Computed values

cubic PbZr3 [Pm-3m] by r2SCAN => total magnetic moment per atom 0.00 μB per atom
rhombohedral P2Se6Zn2 [R-3] by HSE06+D3 => total magnetic moment per atom 0.00 μB per atom
rhombohedral Rh2S3 [R-3] by r2SCAN => total magnetic moment per atom 0.00 μB per atom
monoclinic BaCl2·2H2O [P2_1/c] by r2SCAN => total magnetic moment per atom 0.00 μB per atom
KLaF4 [Cm] by r2SCAN => total magnetic moment per atom 0.00 μB per atom
orthorhombic Cs2HgS2 [Pbam] by r²SCAN+rVV10 => total magnetic moment per atom 0.00 μB per atom
orthorhombic AuKO2 [Pmmm] by r2SCAN => total magnetic moment per atom 0.00 μB per atom
cubic PtZnZr2 [Fm-3m] by r2SCAN => total magnetic moment per atom 0.00 μB per atom